r²SCAN run on Pt4Ag2InGa in #123, (001) plane strained biaxially by +1% finished: calculated band gap = 0.00 eV
HSE run on Ge2PbSe2Te2 in C2/m finished: calculated band gap = 0.00 eV
HSE12s run on Ge4SeTe3 in Pm, -1.6% uniaxial strain along [100] finished: calculated band gap = 0.50 eV
HSE run on Lu2S2Te in #71 finished: calculated band gap = 2.47 eV
r²SCAN+D3(BJ) run on C3H7NO2 in P-1 finished: calculated band gap = 6.36 eV
B3PW91 run on Na2TlCl5 in I4mm finished: calculated band gap = 3.98 eV
PBEsol+DMFT run on vanadium(II) selenide in #194 (remark: not the ground state) finished: calculated band gap = 0.70 eV
HSEsol run on Mg3Ga2O6 in #160 finished: calculated band gap = 4.28 eV